Calculated properties

## Nb (Im-3m), interstitial B
r²SCAN results
remark: not checked against measurements
relative formation energy of B (most stable site = 0): 0.00 eV

## TaSi2 (P6222), off-center B on Ta's site
GGA-PBEsol results
remark: not checked against measurements
ΔE$_{f}$ relative to the most stable B site (Ta-rich limit set by E$_{f}$ = 0 for a native defect): 5.55 eV
ΔE$_{f}$ relative to the most stable B site (Si-rich limit set by E$_{f}$ = 0 for a native defect): 0.07 eV
ΔE$_{f}$ relative to the most stable B site (midpoint chemical potentials): 2.44 eV

## hexagonal NbSi$_{2}$ (#180), substitutional B impurity at the Si site
GGA-PBEsol results
remark: not checked against measurements
ΔE$_{f}$ relative to the most stable B site (Nb-rich limit set by E$_{f}$ = 0 for a native defect): 0.00 eV
ΔE$_{f}$ relative to the most stable B site (Si-rich limit set by E$_{f}$ = 0 for a native defect): 1.58 eV
ΔE$_{f}$ relative to the most stable B site (midpoint chemical potentials): 0.49 eV